| Formula | Case | Theory | Remark | Result |
|---|---|---|---|---|
| clean Si(001)-(2×1) surface, ε_xx = ε_yy = +3.0% | reaction AsH3(g) → AsH2* + H* (dissociative adsorption) at the two atoms of one dimer (bare Si and bare Si), slab model with a 2.51 nm² lateral cell | RPBE//r²SCAN+rVV10 | not checked against measurements | adsorption energy before reaction (negative if bound) -0.46 eV; reaction energy (from the separated reactants to the product) -1.97 eV |
| clean Si(001)-(2×1) | reaction SbH3(g) → SbH2* + H* (dissociative adsorption; SbH2 goes to the Ge atom and H to the Si atom) at neighbouring atoms of two dimers in one row (bare Si and bare Ge), slab model with a 2.36 nm² lateral cell | RPBE//r²SCAN+rVV10 | not checked against measurements; the adsorbed state is at another site | adsorption energy before reaction (negative if bound) -0.40 eV |